formula; space group; system; theory; remark; formation energy of the most stable exchange antisite pair [eV]
stannite Cu2HgGeS4; I-42m; -; r²SCAN; -; 0.34
Ag₂SrGeS₄; I222; -; r²SCAN; -; 0.86
MnNi5; C2/m; elements: metals; r²SCAN; -; 0.05
In₂PdCa; Cmcm; -; r²SCAN; -; 1.17
Pa₃LiO₈; I4/mmm; elements: metals; HSE06; -; 1.15
CoTa₄Ge; P4/mcc; -; r²SCAN; -; 0.09
CsAcHgTe3; Cmcm; -; r²SCAN+rVV10; -; 2.13
hexagonal SnNi₃; -; -; r²SCAN; -; 1.92
BeZn₃Te₄; P-43m; -; r²SCAN; -; -0.03
Cu2ZnSiSeS3; P1; elements: metals; r²SCAN; -; 0.26
Al₂CoFe₄; R3m; elements: metals; r²SCAN; -; -0.23
Ru2FeSn; Fm-3m; -; r²SCAN; -; 1.09
ZrMgN₂; I4₁/amd; -; r²SCAN; -; 0.41
Sc5Ge3; P63/mcm; -; r²SCAN; another defect is cheaper; 5.25
FeYB₂; Pnma; -; r²SCAN; another defect is cheaper; 3.02
Bi2Nb3S6; P63/mcm; -; r²SCAN+rVV10; -; 7.25